DFT results

clean Al(111) surface, C atom (in C4H10AlO; bonded to H, O and 2 C) of the adsorbed product of the step AlMe2(OiPr) → AlMe(OiPr)* + Me*, surface coverage 0.91 nm⁻²
functional: r2SCAN+rVV10
remark: the product may have lower forms
length of the C–H bond: 1.10 Å
length of the C–O bond: 1.46 Å
interatomic distance between bonded C atoms: 1.51 Å
height h above the top non-H atom of the adsorbate-free slab: 3.1 Å

dried amorphous SiO<sub>2</sub> surface with strained, exposed Si and a free OH density of 1.4 nm⁻², C atom (bonded to H and 2 C, and to Si of the surface) of intact adsorbed MgCp2, surface coverage 0.69 nm⁻²
functional: r2SCAN+rVV10
remark: one small patch, and a learned potential made the glass; the surface is metastable, as it has a lower form; partly dissociated, with a bond stretched by over 18%; at best metastable, as a reacted form is lower
length of the C–H bond: 1.10 Å
interatomic distance between bonded C atoms: 1.48 Å
C(adsorbate)-Si(surface) bond distance: 1.95 Å
height h above the top non-H atom of the adsorbate-free slab: 0.2 Å

amorphous HfO<sub>2</sub> surface with OH at an areal density of 6.7 nm⁻², C atom (in C6H16HfN2; bonded to 3 H and C; one of 2 alike) of the adsorbed product of the step O-H* + O-Hf(NEtMe)3* → (O)2Hf(NEtMe)2* + HNEtMe (earlier: Hf(NEtMe)4 binds at O-H and loses NEtMe as HNEtMe), surface coverage 0.84 nm⁻²
functional: r2SCAN+rVV10
remark: one small patch, and a learned potential made the glass; the product may have lower forms
length of the C–H bond: 1.09 Å
interatomic distance between bonded C atoms: 1.53 Å
height h above the top non-H atom of the adsorbate-free slab: 3.4 Å

0.25 ML O(fcc)/Ir(111)-(2×2), C atom (in C4H11NSi; bonded to 2 H, N and C; one of 2 alike) of reacted SiH3(NEt2) (split into C4H11NSi (on Ir and O), OH (with O from the slab, with no bond to the surface) and H (on Ir)), surface coverage 0.98 nm⁻²
functional: r2SCAN+rVV10
remark: other products may be lower
length of the C–H bond: 1.09 Å
length of the C–N bond: 1.50 Å
interatomic distance between bonded C atoms: 1.52 Å
height h above the top non-H atom of the adsorbate-free slab: 1.8 Å

bare wurtzite ZnO(10-10), C atom (in C6H14N; bonded to H, N and 2 C; one of 2 alike) of the adsorbed product of the step SiH3* → SiH2* + H* (earlier: SiH3(NiPr2) dissociates at its bond to NiPr2), coverage 0.75 per nm²
functional: r2SCAN+rVV10
remark: the product may have lower forms
length of the C–H bond: 1.09 Å
length of the C–N bond: 1.49 Å
interatomic distance between bonded C atoms: 1.53 Å
height h above the top non-H atom of the adsorbate-free slab: 2.2 Å

monoclinic ZrO<sub>2</sub>(001) hydroxylated to 7.5 bridged OH groups/nm², C atom (in C7H12HfNO; bonded to H, 2 C and Hf; one of 5 alike) of the adsorbed product of the step O-Hf(C5H5)(NMe2)2* + H2O → O-Hf(C5H5)(NMe2)(OH)* + HNMe2 (earlier: HfCp(NMe2)3 binds at O-H and loses NMe2 as HNMe2), surface coverage 0.93 nm⁻²
functional: r2SCAN+rVV10
remark: the product may have lower forms
length of the C–H bond: 1.08 Å
interatomic distance between bonded C atoms: 1.41 Å
length of the C–Hf bond: 2.56 Å
height h above the top non-H atom of the adsorbate-free slab: 3.6 Å

clean Mo(110) surface, C atom (bonded to H and 2 C, and to Mo of the surface; one of 2 alike) of intact adsorbed Ru(EtCp)2, surface coverage 0.89 nm⁻²
functional: r2SCAN+rVV10
remark: partly dissociated, with a bond stretched by over 18%
length of the C–H bond: 1.09 Å
shortest C-C bond distance: 1.44 Å
upper end of the C–C bond-length range: 1.51 Å
C(adsorbate)-Mo(surface) bond distance: 2.29 Å
height h above the top non-H atom of the adsorbate-free slab: 2.3 Å